crystal  symmetry  case  functional  remark  result  experiment
MnFe2PtCo2  #99  -  r2SCAN meta-GGA  doubtful: it relaxed to a cell whose proportions differ from the given one's by over 8%  formation energy -0.3 eV per atom  -
Al5N3As2  #160  -  r2SCAN meta-GGA  -  density of states within about 0.2 eV of the Fermi level 0.268 states/eV per atom  -
V5Ru2Fe  #139  -  MACE-MPA-0 (machine-learned potential)  -  lowest optical phonon at the zone centre (negative if imaginary) 146.0 cm⁻¹  -
CrPt6Cu  #225  under 6 GPa  r2SCAN meta-GGA  -  calculated band gap 0.0 eV  -
SrCu3Si4O12  Im-3  -  MACE-MPA-0 (machine-learned potential)  -  volume 9 Å³ per atom  -
Cd2Zn2SSe3  R3m  -  DFT (PBEsol)  -  electron effective mass 0.08 electron masses  -
BaMnCO3F2  #176  ferromagnetic  HSE06 hybrid DFT  -  magnetic moment 0.6 μB per atom  -
LiCd2GaS4  #82  -  HSE06 hybrid DFT  -  calculated smallest direct gap 3.031 eV; hole mass (harmonic mean over directions) 0.530 m_e  -
MoSeTe  Pm  -1.5% biaxial strain in the (001) plane, other dimensions held  MS1  -  density of states within about 0.4 eV of the Fermi level 0.267 states/eV per atom  -
CO2  P42/mnm  at 0.5 GPa  sX-LDA  -  calculated smallest direct gap 8.392 eV  -
CrPt5  #123  (001) plane strained biaxially by +1%  DFT-LDA  doubtful  magnetic moment 0.0 μB per atom  -
ordered Sn1.5Si1.5C  #156  -  mBEEF  doubtful: it includes the strain energy of another functional's geometry  formation energy 0.3 eV per atom  -
ScIn2Ga2N5  #160  -  HSE06 hybrid DFT  -  calculated smallest direct gap 1.627 eV  -
MnFePtPd  #44  -  MS-PBEl  doubtful: it includes the strain energy of another functional's geometry  formation energy -0.3 eV per atom  -
SrPtCl6  #166  -  r2SCAN+D3(BJ)  doubtful  hole mass (harmonic mean over directions) 3.023 m_e  -
La3Zn4Sn2  C2/m  -  DFT (PBEsol)  -  density of states within about 0.2 eV of the Fermi level 0.643 states/eV per atom  -
Ir4Co5Ni  #187  -  MACE-MPA-0 (machine-learned potential)  -  shear modulus (Hill average) 124.0 GPa; Young's modulus (Hill average) 321.8 GPa; elastic constant C11 504.5 GPa; elastic constant C12 208.3 GPa; elastic constant C13 147.6 GPa; elastic constant C33 394.5 GPa  -
C2H12Tl2N2  #14  -  rVV10  doubtful  electron effective mass 1.10 electron masses  -
CdI2-type hafnium disulfide  -  -  optB88-vdW  -  volume 22 Å³ per atom  -
bcc lithium  -  -  DFT (PBEsol)  -  elastic constant C44 10.69 GPa; Poisson's ratio (Hill average) 0.360  C44 8.78 GPa (bcc, single crystal, 298 K), Poisson's ratio 0.36 (bcc)
B2 TiRu  Pm-3m  -0.5% uniaxial strain along [111]  SCAN+rVV10  -  reflectance at 589 nm 59.02 %; refractive index at 589 nm 5.864; extinction coefficient at 589 nm 3.183; refractive index at 193 nm 0.896; extinction coefficient at 193 nm 2.942  -
Sr2Cu2TiSe5  #12  -  r2SCAN meta-GGA  -  formation energy -1.4 eV per atom  -
potassium cobalt fluoride (KCoF3)  #123  uniaxial [001] strain of +0.75%  r2SCAN meta-GGA  -  magnetic moment 0.0 μB per atom  -
zinc telluride (ZnTe)  #136  +1.5% shear, axes [110] and [001]  HSE06 hybrid DFT  -  onset of strong absorption (10 per μm) 3.379 eV; reflectance at 589 nm 22.64 %; refractive index at 589 nm 2.816; extinction coefficient at 589 nm 0.002; refractive index at 193 nm 2.176; extinction coefficient at 193 nm 2.264  unstrained ZnTe (cubic, point group -43m, F-43m): refractive index 2.93 (single crystal, at 690 nm)
AuInGeS4  I-4  on the lattice of AgInGeS4  HSE06 hybrid DFT  -  mean distance to the nearest neighbour 2.307 Å; mean distance from the Au site to its 4 nearest neighbours 2.531 Å  -
Hf3InP  #63  +2.4% [010] uniaxial strain, lateral dimensions fixed  r2SCAN meta-GGA  -  mean distance to the nearest neighbour 2.605 Å; shortest distance from Hf to its first shell of neighbours 2.482 Å; longest distance from Hf to its first shell of neighbours 2.523 Å  -
Ag4CuCl5  #160  -  HSE06 hybrid DFT  -  density 4.313 g/cm³; mean distance to the nearest neighbour 2.518 Å; lattice constant a 4.127 Å; lattice constant c 52.63 Å; mean distance from the Ag site to its 4 nearest neighbours 2.602 Å  -
CaLa2O4  #63  -  DD-r2SCANH  -  calculated band gap 5.0 eV  -
seleninyl fluoride (SeOF2)  #29  -  revTPSS  -  calculated band gap 4.3 eV  -
TiFe2Al  #123  -  DFT-LDA  -  density of states within about 0.2 eV of the Fermi level 1.226 states/eV per atom; mean Fermi velocity 2.007 10⁵ m/s; largest spin moment on one atom 0.000 μB  -
ZrS2  R-3m  -  r2SCAN+D3(BJ)  -  elastic constant C33 34.98 GPa; elastic constant C44 4.39 GPa; Poisson's ratio (Hill average) 0.274  -
HfZrIr2Co2In2  #115  -  DFT (PBEsol)  -  magnetic moment 0.3 μB per atom  -